Computed values

## cubic SiGe (110) on tetragonal BaTiO3 (110)
r²SCAN+rVV10 results
ideal work of separation (W_sep): 1.76 J m⁻²
shortest interatomic distance across the interface: 1.69 Å
interface dipole: 1.53 eV

## Os (0001)/ε-TaN-structured TaN (11−20) interface
r²SCAN+rVV10 results
separation work: 3.10 J m⁻²
work of adhesion (capped at twice the metal surface energy): 3.10 J m⁻²
Young contact angle θY: 99 °
separation between the metal and substrate slabs: 1.88 Å

## F-43m ZnSe(110) on Fdd2 Sr3As4(010)
r²SCAN+rVV10 results
ideal work of separation (W_sep): 0.66 J m⁻²
shortest interatomic distance across the interface: 2.44 Å
interface dipole: 1.27 eV

## pyrite-type PtAs2 (100) on rhombohedral RbSmO2 (0001)
r²SCAN+rVV10 results
ideal work of separation (W_sep): 0.49 J m⁻²
shortest interatomic distance across the interface: 3.55 Å
interface dipole: 3.42 eV

## SnSe (100) [Pnma] on MoSi2-type OsAl2 (110)
r²SCAN+rVV10 results
ideal work of separation (W_sep): 1.44 J m⁻²
shortest interatomic distance across the interface: 2.47 Å
interface dipole: -0.63 eV

## hexagonal TaSi2 (10-10) on monoclinic In2Ge2O7 (010)
r²SCAN+rVV10 results
remark: this method failed a lab check: work of separation
ideal work of separation (W_sep): 2.43 J m⁻²

## cubic SrMg (100) on tetragonal ZrSiSe (001)
r²SCAN+rVV10 results
ideal work of separation (W_sep): 1.26 J m⁻²
shortest interatomic distance across the interface: 3.00 Å
contact potential difference Φ(SrMg) − Φ(ZrSiSe): -2.18 eV

## Zr (0001)/O-terminated PtCoO2 (01−11) interface
r²SCAN+rVV10 results
remark: this method failed its lab check
separation work: 4.87 J m⁻²
work of adhesion (capped at twice the metal surface energy): 3.90 J m⁻²
Young contact angle θY: 0 °